Computed values

first transition state in the aqueous cleavage of the Si-C bond of Si(OSiH3)2(OH)-CH3 (a cluster model of a low-k organosilicate) by OH⁻, 3 further explicit waters, etchant at 1 mol/L, associative path; at this point: Si-O forms and H transfer by ωB97M-V/SMD//B3LYP-D4 => Wiberg bond index of the Si–C bond to the leaving group 0.79, IAO atomic charge at the Si centre 1.80 e, intrinsic atomic orbital (IAO) charge of the departing carbon -0.92 e, bond order (Wiberg) of the nascent Si–O bond 0.17
adsorbate-free monoclinic HfO2(-111) surface, ordered monolayer of the alcohol C18H38O (R-OH → RO* + H*, R = octadecyl, H* on a surface anion) by rev-vdW-DF2 (remark: not checked against measurements; a small difference, which magnifies errors; at one density or more, protons moved, so the layer isn't quite the equation's product) => differential reaction energy per molecule from 2.29 to 4.58 molecules/nm² (negative = favorable) -2.6 eV
amorphous-phase HfSiO4, reaction Hf-O + HCl → Hf-Cl + H-O of one molecule with one Hf-O bond, at one representative 2.11 Å Hf–O bond, attacked Hf coordinated by 6 O, leaving O by 1 Si and 2 Hf at 92° and 135° to that bond by rev-vdW-DF2 on r2SCAN+rVV10 geometries (remark: the same calculation in r2SCAN+rVV10 missed its lab check on reaction energies; a learned potential made the glass; other bonds change too; the search is unsure in glasses with a metal; the attacked bond doesn't fully break) => reaction energy ΔE referenced to the isolated molecule and the bare glass, negative if favorable 0.86 eV
the aqueous cleavage of the Zn-O bond of Zn(OH)(H2O)2-OZn(OH)(H2O)2 (a cluster model of an oxide of In, Ga, Zn or Sn, such as IGZO or ITO) by acetic acid, 3 further explicit waters, etchant at 1 mol/L, a path on which the metal first binds the new group by PBE0-D3(BJ)/SMD//B3LYP-D4 (remark: this method missed its lab check; the metal has fewer neighbors than in many solids, so may react far more easily than its film; the metal may hold too few waters; ωB97M-V's barriers on metals are below measured ones; forms with a further bridge, which can be much lower, were left out) => largest free energy barrier at 25 °C measured from the reactants or any preceding minimum 23.8 kJ/mol, log₁₀(k_TST/s⁻¹) per bond (25 °C, [etchant] = 1 M) 8.6
gas-phase dissociation CH2NHMe⁺ → MeN=CH2 + H⁺, parent molecule: methylaminomethyl radical by ωB97M-V//ωB97X-D3(BJ) (remark: not checked against measurements) => reaction energy for dissociation at 0 K 9.15 eV
clean (0001) surface of ruthenium, reaction Ta(NMe2)5 → C10H29N5Ta* + H* (by C-H scission; Ta(NMe2)5 = pentakis(dimethylamido)tantalum) at a full inhibitor layer of acetylacetone (enol) (bound by Hacac → C5H7O2* + ½ H2; 2.5 per nm²), supercell area of 1.57 nm² by r2SCAN+rVV10 (remark: not checked against measurements; a product has no bond to the surface, and might desorb) => final-state energy with products adsorbed, relative to reactants at infinite separation -0.07 eV
oxo-transfer reaction MoOCl3 + CO → MoCl3 + CO2 in the gas phase by ωB97M-V//ωB97X-D3(BJ) => Eckart tunneling factor at the highest transition state (100 °C, doublet path) 1.4, Eckart tunneling factor at the highest transition state (200 °C, doublet path) 1.2, Eckart tunneling factor at the highest transition state (300 °C, doublet path) 1.1, Eckart tunneling factor at the highest transition state (400 °C, doublet path) 1.1
phosphosilicate glass with one P to eight Si (modelled as Si32P4O74), one Ne atom, at one cell's bottleneck, in a ring of 5 Si, 1 P and 6 O atoms, centred 2.13 Å from the nearest atom of the undisturbed glass, closest contact Ne to O 2.40 Å by r2SCAN on r2SCAN+rVV10 geometries (remark: not checked against measurements; the glass is a bond-switching model) => permeation activation energy E_P (maximum along the most favorable pathway through the glass, measured from the free gas) 0.62 eV, E_a for diffusion (highest transition state on the easiest route through the glass vs. the most stable site) 0.68 eV
low-density amorphous structure of InGaZnO4 at 5.24 grams per cubic centimetre, O atom (bonded to 1 In, 1 Ga and 1 Zn; 2.60 Å from the defect) at interstitial H (charge -1; as H on metal; nearest metals Zn at 1.8 Å, In at 1.9 Å, Zn at 2.7 Å, Ga at 2.7 Å and In at 2.8 Å) by HSE06 on r2SCAN geometries (remark: such values missed their lab check; a learned potential made the glass; usually not the lowest form at this charge; includes a lasting rearrangement of the glass) => ¹⁷O NMR quadrupolar coupling parameter C_Q 5.43 MHz
gas-phase dissociative ionization e⁻ + AlCl(OSiMe3) → Al(OSiMe3) + Cl⁺ + 2 e⁻ by PBE0-D3(BJ)//ωB97X-D3(BJ) (remark: not checked against measurements) => thermodynamic energy threshold E_thr at 0 K 16.07 eV
gas-phase dissociative electron attachment e⁻ + GeMe3(vinyl) → GeMe3⁻ + C2H3 by CCSD(T)//ωB97X-D3(BJ) (remark: not checked against measurements) => thermodynamic energy threshold E_thr at 0 K 2.58 eV
Cl-covered Ge(001)-2×1, reaction GeH4(g) + Cl* → H* + GeH3Cl(g) (exchange with a surface group; the two bonds swap partners) at a surface Ge atom, 2.56 nm² cell by rev-vdW-DF2//r2SCAN+rVV10 (remark: not checked against measurements) => E_a from the adsorbed state 1.13 eV, energy of the transition state above the separated reactants 1.02 eV, reverse activation energy from the adsorbed products 1.14 eV, max(E_j − E_i) over all states i and later states j of the reaction path, including the desorbed state 1.13 eV
MoCl5⁺ + Cl + 2e⁻ channel in electron ionization of gaseous MoCl6 by B2GP-PLYP-D3(BJ)//ωB97X-D3(BJ) (remark: not checked against measurements) => thermodynamic energy threshold E_thr at 0 K 10.48 eV
an O vacancy with added N near the interface of amorphous Al2O3 on amorphous InGaZn4O7, 2.2 Å into the amorphous InGaZn4O7 from interface 1 by HSE (remark: one site in one model) => total spin moment in charge state +2 1 μB, shortest bond length of the N atom, to O, charge state +2 1.328 Å, intrinsic atomic orbital charge, N atom, q = +2 -0.65 e, max. Hirshfeld spin per atom (N, q = +2) 0.63 μB
reaction H2* + Cl* → HCl* + H* on Rh(111) by optB88-vdW//rev-vdW-DF2 (remark: not checked against measurements) => reaction energy E_rxn, non-interacting separate adsorbates 0.90 eV
gaseous TiCp(OH)3, name: (cyclopentadienyl)trihydroxotitanium by ωB97M-V//ωB97X-D3(BJ) => E(cation//cation) − E(cation//neutral) -0.76 eV